Computed values

Crystal; Space group; Method; Incompressibility [GPa]
YZrLi2; No. 225; GGA-PBEsol; 43
ScPd2Ga2; No. 164; GGA-PBEsol; 119
Co3NiTe8; No. 148; PET-OMat-S (machine-learned potential); 83
BaZnAl3; No. 119; PET-MAD-S 1.6 (machine-learned potential); 51
Al2Ir; P4/mmm; GGA-PBEsol; 155
SrRuHgH6; No. 160; PBE0; 43
Ti3C2Ta; No. 194; SevenNet-0 (machine-learned potential); 200
Sn3HgS4; No. 65; PET-OMat-S (machine-learned potential); 55
RuNiZn2; No. 123; GGA-PBEsol; 191
In4AlN4Sb; No. 160; PET-OMat-S (machine-learned potential); 86
chalcopyrite MgSnP2; -; GGA-PBEsol; 61
Cs2AlCl5; No. 123; PBEsol+D3(BJ); 19
Zn2In3AlO8; R-3m; PET-OMAD-S (machine-learned potential); 153
PbAl2S4; I422; PBEsol+SOC; 44
HfNi2Ge; No. 194; MACE-MPA-0 (machine-learned potential); 173
InGa2P2Sb; Imm2; DFT-LDA; 70
Ti2Cu3; No. 12; GGA-PBEsol; 146
CuZnAl4; No. 141; GGA-PBEsol; 88
MgScCu2; No. 225; GGA-PBEsol; 89
Ta2NbAsP2; No. 9; PET-MAD-S 1.6 (machine-learned potential); 169
CaAlNi4; No. 216; HSEsol; 141
PbGe9; No. 119; MACE-MPA-0 (machine-learned potential); 61
LaZn4In; Cmmm; GGA-PBEsol; 78
ordered NbAs0.4P0.6; No. 187; PET-OMat-S (machine-learned potential); 175
SrMgCu2Cd2; No. 164; GGA-PBEsol; 52
K2H2S; I4/mmm; PET-OMAD-S (machine-learned potential); 23
RhPt2Zn; I-4m2; PET-OMat-S (machine-learned potential); 206
CdInAsS; No. 160; r2SCAN meta-GGA; 58
SrMgZn5; No. 119; PET-MAD-S 1.6 (machine-learned potential); 54
In4Al2NSb3As2; No. 6; GGA-PBEsol; 57
CaAuAl; P4/nmm; GGA-PBEsol; 65
TaNiCoCu3; R3m; MACE-MPA-0 (machine-learned potential); 195